Q: What does r²SCAN give for a neutral vacancy on the O sublattice (3-fold site) in CuTi2O5 in C2/c (32-site supercell) (remark: doubtful: the moment doesn't fit the electron count, so bands are partly filled on this k-mesh)?
A: The total spin moment ms of the cell is 0.644 μB and the largest atomic spin magnetic moment is 0.497 μB.

Task: estimate the r2SCAN+D3(BJ) result for Si replacing Ga (site 5 of 6) in Ga6TeSe2S3 in P3m1 (with 5.56% silicon) (remark: doubtful).
Answer: total spin moment ms of the cell 0.250 μB and largest atomic spin magnetic moment 0.016 μB

Task: estimate the r²SCAN result for Ge replacing As in RbK2Cu3As2 in R-3m (on 1 of 8 sublattice sites).
Answer: total spin moment ms of the cell 1 μB and largest atomic spin magnetic moment 0.168 μB

Q: What does PBEsol give for a neutral Ge-on-Co antisite in TiMnCoGe in F-43m (32-atom cell) (remark: doubtful)?
A: The total spin moment ms of the cell is 0.963 μB and the largest atomic spin magnetic moment is 0.143 μB.